According to LDA, tetragonal NiPtFe2 in I4/mmm, #139 has a D(E) averaged from about 0.2 eV below to about 0.2 eV above E_F of 0.705 states/eV per atom, an avg. Fermi velocity v_F of 3.854 10⁵ m/s, a spin polarization ratio near the Fermi energy of -33.22 % and a largest atomic spin magnetic moment of 2.658 Bohr magnetons.
According to r2SCAN, the (100) facet of tetragonal NiSe in P42/mnm, #136 (9.6 Å thin film) has a specific surface energy of 0.55 J m⁻².
At the r²SCAN+rVV10 level, Mo_Fe[0] in cubic Fe4MoMg in F-43m, #216 (24-atom supercell, elemental reference states) (remark: doubtful: it includes the strain energy of another functional's geometry) shows a formation energy of 0.39 eV.
According to r²SCAN+D3(BJ), a 2D slab of monoclinic Zr3S2Se4 in C2/m, #12 (3 monolayers) (remark: doubtful) has a CBM effective mass of 0.46 m₀.